DFT results

At the PBE0@PBE level, the (010) surface of In2Al2PAs3 (space group Cm) (8.2 Å film) shows an electron affinity (EA) of 3.48 eV.

According to PBE+D3(BJ), the (100) surface plane of tetragonal lanthanum oxychloride (space group P4/nmm) (8.3 Å slab) has an electron affinity (EA) of 1.56 eV.

At the PBE+D3(BJ) level, the (010) surface plane of ordered Mg0.25Zn0.75O (space group Amm2) (11.7 Å slab) (remark: doubtful: the cell's symmetry or starting geometry may have kept it from a lower structure) shows an electron affinity (EA) of 5.47 eV.

According to HSE06@PBE, the (11-20) surface plane of potassium bismuth sulfide (space group R-3m) (6.1 Å slab) has an electron affinity (EA) of 3.24 eV.